DFT results

CHGNet 0.3.0+D3(BJ) (machine-learned potential) run on TlKMnF4 [No. 107] finished: incompressibility = 43 GPa
PW91 run on Mo3Te [No. 225] finished: E_form = 0.5 eV atom⁻¹